Simulation summary

Compound & Symmetry & Method & Result \\
\hline
hexagonal titanium osmium phosphide TiOsP & No. 189 & DFT (r2SCAN) & α$_{sol}$ (flat surface) 46 %; LSPR quality factor −ε′/ε″ (λ = 450 nm) 0.00; reflectance R at λ = 450 nm 53 %; reflectance contrast between polarisations at 450 nm 10 points \\
orthorhombic MgCuGa intermetallic & No. 74 & DFT (r2SCAN) & α$_{sol}$ (flat surface) 26 %; LSPR quality factor −ε′/ε″ (λ = 250 nm) 1.14; reflectance R at λ = 250 nm 62 %; luminous transmittance in daylight (10 nm film) 16 % \\
orthorhombic YPtAl intermetallic & No. 62 & DFT (r2SCAN) & α$_{sol}$ (flat surface) 42 %; LSPR quality factor −ε′/ε″ (λ = 633 nm) 0.18; reflectance R at λ = 633 nm 54 %; luminous transmittance in daylight (10 nm film) 31 % \\
Y2MgPt & Fm-3m & DFT (r2SCAN) & α$_{sol}$ (flat surface) 46 %; LSPR quality factor −ε′/ε″ (λ = 633 nm) 0.51; reflectance R at λ = 633 nm 46 %; luminous transmittance in daylight (10 nm film) 62 % \\
half-Heusler MgCuSb & No. 216 & DFT (r2SCAN) & α$_{sol}$ (flat surface) 57 %; LSPR quality factor −ε′/ε″ (λ = 250 nm) 0.84; reflectance R at λ = 250 nm 61 %; luminous transmittance in daylight (10 nm film) 24 %; reflectance contrast between polarisations at 250 nm 0 points; principal plasma energy ratio ħω_p,mid/ħω_p,max 1 \\
rhombohedral Au$_5$Cd intermetallic & No. 155 & DFT (r2SCAN) & α$_{sol}$ (flat surface) 18 %; LSPR quality factor −ε′/ε″ (λ = 633 nm) 3.94; reflectance R at λ = 633 nm 89 %; luminous transmittance in daylight (10 nm film) 51 %; reflectance contrast between polarisations at 633 nm 0 points; principal plasma energy ratio ħω_p,mid/ħω_p,max 0.96 \\
Heusler LuNi2Sn & Fm-3m & r2SCAN+rVV10 & α$_{sol}$ (flat surface) 46 %; LSPR quality factor −ε′/ε″ (λ = 633 nm) 0.32; reflectance R at λ = 633 nm 60 %; luminous transmittance in daylight (10 nm film) 34 %; reflectance contrast between polarisations at 633 nm 0 points; mean imaginary relative permittivity ε″ due to interband transitions in the 800–2500 nm range 27.6 \\
tetragonal BaHg$_2$In$_6$ intermetallic & No. 123 & r2SCAN+rVV10 & α$_{sol}$ (flat surface) 19 %; LSPR quality factor −ε′/ε″ (λ = 633 nm) 1.28; reflectance R at λ = 633 nm 82 %; luminous transmittance in daylight (10 nm film) 16 %; reflectance contrast between polarisations at 633 nm 10 points; principal plasma energy ratio ħω_p,mid/ħω_p,max 1 \\
orthorhombic tantalum nickel phosphide TaNiP & No. 62 & DFT (r2SCAN) & α$_{sol}$ (flat surface) 46 %; LSPR quality factor −ε′/ε″ (λ = 633 nm) 0.00; reflectance R at λ = 633 nm 49 %; luminous transmittance in daylight (10 nm film) 25 %; reflectance contrast between polarisations at 633 nm 2 points \\
cubic platinum beryllium silicide PtBeSi & No. 216 & DFT (r2SCAN) & α$_{sol}$ (flat surface) 16 %; LSPR quality factor −ε′/ε″ (λ = 633 nm) 3.73; reflectance R at λ = 633 nm 89 %; luminous transmittance in daylight (10 nm film) 50 %; reflectance contrast between polarisations at 633 nm 0 points; principal plasma energy ratio ħω_p,mid/ħω_p,max 1 \\
KTaTe3 & P63/mmc & r2SCAN+rVV10 & α$_{sol}$ (flat surface) 61 %; LSPR quality factor −ε′/ε″ (λ = 633 nm) 0.24; reflectance R at λ = 633 nm 41 %; luminous transmittance in daylight (10 nm film) 62 %; reflectance contrast between polarisations at 633 nm 26 points \\
tetragonal SrTl$_2$In intermetallic & No. 123 & DFT (r2SCAN) & α$_{sol}$ (flat surface) 16 %; LSPR quality factor −ε′/ε″ (λ = 532 nm) 2.36; reflectance R at λ = 532 nm 83 %; luminous transmittance in daylight (10 nm film) 34 %; reflectance contrast between polarisations at 532 nm 0 points \\